NbSe2Br2 in P-1, triclinic | r²SCAN with independent particles and HSE06's gap | difference in optical absorption threshold between polarizations: 0.21 eV
cubic BAs in F-43m, gap: HSE06, wavelength: 589, thickness: 500 | r²SCAN with independent particles and HSE06's gap | difference in optical absorption threshold between polarizations: 0.00 eV | abs. coeff. (589 nm): 0.00 per μm | theoretical maximum solar cell efficiency for a film 500 nm thick: 0.0 % | high-frequency dielectric constant ε∞ in the independent-particle approximation: 8.50
ordered Hf0.5Zr0.5OSe in R3, rhombohedral | r²SCAN with independent particles and HSE06's gap | difference in optical absorption threshold between polarizations: 0.01 eV
POBr9 in P2_1/m, monoclinic | r²SCAN+D4 with independent particles and HSE06's gap | difference in optical absorption threshold between polarizations: 0.12 eV
Sn3Ir2Te3 in R-3, rhombohedral, gap: own, wavelength: 589, thickness: 500 | r²SCAN+rVV10 with independent particles and r²SCAN+rVV10's gap | difference in optical absorption threshold between polarizations: 0.20 eV | abs. coeff. (589 nm): 35.10 per μm | theoretical maximum solar cell efficiency for a film 500 nm thick: 4.4 % | high-frequency dielectric constant ε∞ in the independent-particle approximation: 18.75
SnBr2 in Pnma, orthorhombic | r²SCAN with independent particles and HSE06's gap | difference in optical absorption threshold between polarizations: 0.34 eV
RhSbAs in P21/c, gap: HSE06, wavelength: 589, thickness: 500 | r²SCAN with independent particles and HSE06's gap | difference in optical absorption threshold between polarizations: 0.22 eV | abs. coeff. (589 nm): 32.19 per μm | theoretical maximum solar cell efficiency for a film 500 nm thick: 16.3 % | high-frequency dielectric constant ε∞ in the independent-particle approximation: 23.35